First-principles data

Crystal, System, Method, Remark, Result
"atomic H adsorbed on Ge(100)-(2×1), with one SH and one H on each dimer, and every SH on the same side of the row", coverage 0.78 per nm², r²SCAN+rVV10, a bond of the surface opens, distortion energy of the surface on adsorption 1.61 eV; ΔE_int of the deformed adsorbate and slab -3.14 eV; adsorption energy contribution from nonlocal vdW correlation -0.05 eV; adsorption ΔZPE 0.20 eV; harmonic wavenumber of the highest-frequency adsorbate mode 2045 cm⁻¹
"PH3 on the clean TiN(111) surface, Ti-terminated", "coverage 1.08 per nm², intact", r²SCAN+rVV10, "the slab's magnetism is unchecked; the slab's magnetism is probably much exaggerated; at best metastable, as a reacted form is lower in r2SCAN+rVV10", distortion energy of the surface on adsorption 0.04 eV; adsorbate distortion energy 0.79 eV; ΔE_int of the deformed adsorbate and slab -2.28 eV; adsorption energy contribution from nonlocal vdW correlation -0.24 eV; adsorption ΔZPE 0.02 eV; harmonic wavenumber of the highest-frequency adsorbate mode 1626 cm⁻¹
AlCl3 on clean amorphous HfO2, "coverage 0.84 per nm², intact", r²SCAN+rVV10, "one small patch, and a learned potential made the glass", distortion energy of the surface on adsorption 0.83 eV; adsorbate distortion energy 0.90 eV; ΔE_int of the deformed adsorbate and slab -5.44 eV; adsorption energy contribution from nonlocal vdW correlation -0.38 eV; adsorption ΔZPE 0.04 eV; harmonic wavenumber of the highest-frequency adsorbate mode 845 cm⁻¹
"Zr(NMe2)4 adsorbed on fluorinated β-Ga2O3(010), with 2.9 terminal F and 8.7 bridging F per nm²", "coverage 0.73 per nm², intact", r²SCAN+rVV10, "the surface is metastable, as it has a lower form; a bond of the surface opens", distortion energy of the surface on adsorption 2.21 eV; adsorbate distortion energy 1.70 eV; ΔE_int of the deformed adsorbate and slab -8.03 eV; adsorption energy contribution from nonlocal vdW correlation -0.97 eV
N2O adsorbed on bare α-Al2O3(0001), "coverage 0.73 per nm², intact", r²SCAN+rVV10, -, distortion energy of the surface on adsorption 0.12 eV; adsorbate distortion energy 0.03 eV; ΔE_int of the deformed adsorbate and slab -0.85 eV; adsorption energy contribution from nonlocal vdW correlation -0.16 eV; adsorption ΔZPE 0.03 eV; harmonic wavenumber of the highest-frequency adsorbate mode 2382 cm⁻¹
"HfBr4/α-cristobalite SiO2(101), single-silanol density 4.9 nm⁻²", "coverage 0.61 per nm², intact", r²SCAN+rVV10, -, distortion energy of the surface on adsorption 0.73 eV; adsorbate distortion energy 1.35 eV; ΔE_int of the deformed adsorbate and slab -3.19 eV; adsorption energy contribution from nonlocal vdW correlation -0.44 eV; adsorption ΔZPE 0.02 eV; harmonic wavenumber of the highest-frequency adsorbate mode 253 cm⁻¹
CH2F2 adsorbed on bare Rh(111), "coverage 1.01 per nm², intact", r²SCAN+rVV10, -, distortion energy of the surface on adsorption 0.00 eV; adsorbate distortion energy 0.00 eV; ΔE_int of the deformed adsorbate and slab -0.36 eV; adsorption energy contribution from nonlocal vdW correlation -0.21 eV; adsorption ΔZPE 0.01 eV; harmonic wavenumber of the highest-frequency adsorbate mode 3105 cm⁻¹
N2O on clean anatase TiO2(101), "coverage 0.86 per nm², intact", r²SCAN+rVV10, -, distortion energy of the surface on adsorption 0.06 eV; adsorbate distortion energy 0.01 eV; ΔE_int of the deformed adsorbate and slab -0.59 eV; adsorption energy contribution from nonlocal vdW correlation -0.17 eV; adsorption ΔZPE 0.04 eV; harmonic wavenumber of the highest-frequency adsorbate mode 2382 cm⁻¹
MoCl5 on clean W(110), "coverage 0.88 per nm², intact", r²SCAN+rVV10, "at best metastable, as a reacted form is lower in r2SCAN+rVV10", distortion energy of the surface on adsorption 0.39 eV; adsorbate distortion energy 2.96 eV; ΔE_int of the deformed adsorbate and slab -9.91 eV; adsorption energy contribution from nonlocal vdW correlation -0.92 eV; adsorption ΔZPE 0.01 eV; harmonic wavenumber of the highest-frequency adsorbate mode 331 cm⁻¹
acetic acid adsorbed on a free monolayer of MoS2, "coverage 0.72 per nm², intact", r²SCAN+rVV10, -, distortion energy of the surface on adsorption 0.00 eV; adsorbate distortion energy 0.00 eV; ΔE_int of the deformed adsorbate and slab -0.31 eV; adsorption energy contribution from nonlocal vdW correlation -0.21 eV
SiH3(NiPr2) adsorbed on the clean RuAl(110) surface, "coverage 1.00 per nm², intact", r²SCAN+rVV10, "at best metastable, as a reacted form is lower in r2SCAN+rVV10", distortion energy of the surface on adsorption 0.02 eV; adsorbate distortion energy 0.18 eV; ΔE_int of the deformed adsorbate and slab -1.23 eV; adsorption energy contribution from nonlocal vdW correlation -0.64 eV
OH on bare beta-Si3N4(0001), "coverage 0.67 per nm², intact", r²SCAN+rVV10, "the surface is metastable, as it has a lower form", distortion energy of the surface on adsorption 1.10 eV; adsorbate distortion energy 0.00 eV; ΔE_int of the deformed adsorbate and slab -5.57 eV; adsorption energy contribution from nonlocal vdW correlation -0.09 eV; adsorption ΔZPE 0.16 eV; harmonic wavenumber of the highest-frequency adsorbate mode 3465 cm⁻¹
Al(CH3)3 on Si(111) with every top-layer Si atom capped by one Cl, "coverage 0.87 per nm², intact", r²SCAN+rVV10, "at best metastable, as a reacted form is lower in r2SCAN+rVV10", distortion energy of the surface on adsorption 0.00 eV; adsorbate distortion energy 0.01 eV; ΔE_int of the deformed adsorbate and slab -0.39 eV; adsorption energy contribution from nonlocal vdW correlation -0.24 eV
"SiHCl3 adsorbed on bare NiSi(010), in the setting Pnma, whose b is the shortest axis", "coverage 0.89 per nm², intact", r²SCAN+rVV10, "the thin slab distorts; the surface is metastable, as it has a lower form; at best metastable, as a reacted form is lower in r2SCAN+rVV10", distortion energy of the surface on adsorption 0.28 eV; adsorbate distortion energy 4.13 eV; ΔE_int of the deformed adsorbate and slab -5.89 eV; adsorption energy contribution from nonlocal vdW correlation -0.47 eV; adsorption ΔZPE -0.03 eV; harmonic wavenumber of the highest-frequency adsorbate mode 1196 cm⁻¹
"CH4/hydroxylated m-ZrO2(-111), bridging OH density 4.5 nm⁻²", "coverage 0.75 per nm², intact", r²SCAN+rVV10, -, distortion energy of the surface on adsorption 0.01 eV; adsorbate distortion energy 0.01 eV; ΔE_int of the deformed adsorbate and slab -0.30 eV; adsorption energy contribution from nonlocal vdW correlation -0.14 eV; adsorption ΔZPE 0.04 eV; harmonic wavenumber of the highest-frequency adsorbate mode 3147 cm⁻¹
"Hf(NMe2)4 adsorbed on Si0.5Ge0.5(100)-(2×1), with one Cl on each dimer atom", "coverage 0.82 per nm², intact", r²SCAN+rVV10, "one random arrangement of the alloy; at best metastable, as a reacted form is lower in r2SCAN+rVV10", distortion energy of the surface on adsorption 1.88 eV; adsorbate distortion energy 1.60 eV; ΔE_int of the deformed adsorbate and slab -4.16 eV; adsorption energy contribution from nonlocal vdW correlation -0.96 eV
AlMe2Cl adsorbed on bare Cu(100), "coverage 0.99 per nm², intact", r²SCAN+rVV10, -, distortion energy of the surface on adsorption 0.08 eV; adsorbate distortion energy 0.99 eV; ΔE_int of the deformed adsorbate and slab -2.60 eV; adsorption energy contribution from nonlocal vdW correlation -0.47 eV
"H2O adsorption on GaN(10-10) bearing Ga–NH2 and N–H terminations, one per top atom", "coverage 1.01 per nm², intact", r²SCAN+rVV10, -, distortion energy of the surface on adsorption 0.21 eV; adsorbate distortion energy 0.08 eV; ΔE_int of the deformed adsorbate and slab -0.87 eV; adsorption energy contribution from nonlocal vdW correlation -0.11 eV; adsorption ΔZPE 0.07 eV; harmonic wavenumber of the highest-frequency adsorbate mode 3846 cm⁻¹
"SiMeCl3 adsorbed on Ru(0001), with a quarter layer of O in hcp hollows (2×2)", "coverage 0.99 per nm², intact", r²SCAN+rVV10, "at best metastable, as a reacted form is lower in r2SCAN+rVV10", distortion energy of the surface on adsorption 0.03 eV; adsorbate distortion energy 0.06 eV; ΔE_int of the deformed adsorbate and slab -0.96 eV; adsorption energy contribution from nonlocal vdW correlation -0.49 eV
"HCl adsorbed on GaAs(100)-(2×2), ending in As-S pairs", "coverage 0.78 per nm², intact", r²SCAN+rVV10, -, distortion energy of the surface on adsorption 0.02 eV; adsorbate distortion energy 0.02 eV; ΔE_int of the deformed adsorbate and slab -0.41 eV; adsorption energy contribution from nonlocal vdW correlation -0.13 eV; adsorption ΔZPE 0.03 eV; harmonic wavenumber of the highest-frequency adsorbate mode 2461 cm⁻¹
"NMe3 adsorbed on Co(0001), with a full layer of H in fcc hollows", "coverage 1.19 per nm², intact", r²SCAN+rVV10, "at best metastable, as a reacted form is lower in r2SCAN+rVV10", distortion energy of the surface on adsorption 0.04 eV; adsorbate distortion energy 0.00 eV; ΔE_int of the deformed adsorbate and slab -0.62 eV; adsorption energy contribution from nonlocal vdW correlation -0.37 eV
MeNH2 adsorbed on bare Ir(111), "coverage 0.98 per nm², intact", r²SCAN+rVV10, -, distortion energy of the surface on adsorption 0.07 eV; adsorbate distortion energy 0.03 eV; ΔE_int of the deformed adsorbate and slab -1.76 eV; adsorption energy contribution from nonlocal vdW correlation -0.31 eV
Hf(NEtMe)4 adsorbed on amorphous InGaZnO4 with 6.9 OH per nm², "coverage 0.43 per nm², intact", r²SCAN+rVV10, "one small patch, and a learned potential made the glass; the surface is metastable, as it has a lower form; at best metastable, as a reacted form is lower in r2SCAN+rVV10", distortion energy of the surface on adsorption 1.37 eV; adsorbate distortion energy 1.40 eV; ΔE_int of the deformed adsorbate and slab -5.36 eV; adsorption energy contribution from nonlocal vdW correlation -1.05 eV